Q: What does r2SCAN on HSE06 geometries give for a nearest-neighbor Cl_C–H_i pair in 4H-SiC (4H polytype, charge -1, spin 1/2, on the hexagonal site of C, about C1 symmetry, nucleus: C with 4 Si at 1.88 to 1.91 Å, 4.4 Å from the atom with the most spin) (remark: in a test radical the isotropic part was over 25% off the all-electron value)?
A: The isotropic ¹³C hyperfine coupling a is 23.5 MHz and the axial ¹³C hyperfine coupling b (A∥ = a + 2b) is 1.77 MHz.

Task: estimate the DD-PBE0 on HSE06 geometries result for a nearest-neighbor O_C–V_C pair in cubic diamond (C) (charge -1, spin 3/2, about Cs symmetry, nucleus: C with 4 C at 1.54 to 1.55 Å, 6.1 Å from the atom with the most spin, mean of 2 alike) (remark: the ground state is unsure).
Answer: isotropic ¹³C hyperfine coupling a 10.3 MHz, axial ¹³C hyperfine coupling b (A∥ = a + 2b) 1.36 MHz and net spin on the atom (in its Voronoi cell) 0.031 electrons